Computed values

r²SCAN run on ScRu2In intermetallic [Fm-3m] finished: bulk modulus B0 = 167 GPa
HSE06 run on Bi2CoMnO6 (bismuth cobalt manganese oxide) [R3] finished: total magnetic moment per atom = 0.60 μB per atom
r²SCANh run on orthorhombic NiTiSi finished: total magnetic moment per atom = 0.00 μB per atom
a learned potential, harmonic, on a structure that the potential relaxed and DFT didn't run on MnPb2TeO6 [Fm-3m] finished: MLIP-predicted lowest ω_opt(Γ) (< 0 if imaginary) = -154 cm⁻¹, maximum phonon frequency at Γ from a machine-learned interatomic potential (no NAC) = 769 cm⁻¹, minimum phonon frequency over cell-doubling q-points with a machine-learned interatomic potential (negative values denote imaginary frequencies) = -143 cm⁻¹, largest imaginary phonon frequency from a machine-learning potential (given as negative, 0 if none) = -154 cm⁻¹, highest phonon wavenumber calculated with a machine-learning force field = 770 cm⁻¹, octahedral rotation mode frequency from a machine-learning interatomic potential (negative values denote imaginary modes) = -154 cm⁻¹
r²SCAN run on ReOs3B (rhenium osmium boride) [P-3m1] finished: E_form = -0.13 eV per atom
r²SCAN run on Cu2ZnSnS4 (copper zinc tin sulfide) [I-42m] finished: shear elastic modulus = 32 GPa, Young's modulus E = 84 GPa
r²SCAN+rVV10 run on AlO(OH)·H2O [P1] finished: E_form = -1.86 eV per atom; vs measured: Al2O3(H2O)3 (bayerite, P21/c): formation enthalpy = -2576.5 kJ/mol (298 K)
r²SCAN+U run on CoMn2WO6 (cobalt manganese tungsten oxide) [R3] finished: calculated energy gap = 2.13 eV